First-principles data

According to r²SCAN, Ca3V2O3S4 (P63) has a shear modulus of 16.9 GPa, a Young's modulus of 46.4 GPa, a Poisson ratio of 0.37, a density of 3.09 g/cm³, a hydrostatic bulk modulus of 60.4 GPa and a universal anisotropy index of 0.68.